Computed values

DFT (r2SCAN) run on FePTe (P21/c) finished: mean Bader basin volume V_Bader of Fe = 10.6 Å3, mean Bader basin volume V_Bader of P = 16.5 Å3, mean Bader basin volume V_Bader of Te = 22.6 Å3
r2SCAN with spin–orbit coupling run on CrFe4Ir (No. 216) finished: local orbital moment on Cr for spin quantisation along the a axis = 0.019 Bohr magnetons, local orbital moment on Fe for spin quantisation along the a axis = 0.058 Bohr magnetons, local orbital moment on Ir for spin quantisation along the a axis = 0.067 Bohr magnetons
DFT (r2SCAN) run on Hf6ZnAs2 (No. 189) finished: imaginary part of the dielectric constant due to interband transitions at 3 eV = 13, imaginary part of the dielectric constant due to interband transitions at 5 eV = 12
DFT (r2SCAN) run on Ba2Pt4Ga3Sn (No. 115) finished: cell volume per atom = 21.8 Å3/atom